compound & symmetry & functional & E_f [eV atom⁻¹] \\
\hline
Ta3TiB8 & P6/mmm, no. 191 & r²SCAN & -0.8 \\